When Ar at the Σ5 (310)[001] symmetric tilt grain boundary in bcc Mo (one solute atom per 0.78 nm²) is calculated with RPBE (remark: the same calculation in r2SCAN missed its lab check), the impurity segregation energy from substitutional solution in bulk molybdenum, energetically most favourable site (negative if bound) is -1.60 eV.